Calculated properties

- 4H-SiC (P6_3mc), H-on-C substitution, Wyckoff 2a site, 4-fold coordinated by Si, mean neighbour distance 1.89 Å: HSE06 emission FWHM at 300 K for hole capture in charge state 0 0.45 eV
- diamond (C), Ni interstitial: HSE06 (remark: a lower state may be missing; this method missed its lab check on levels) photoluminescence linewidth at 300 K for recombination of a conduction-band electron with the defect in charge state +1 0.44 eV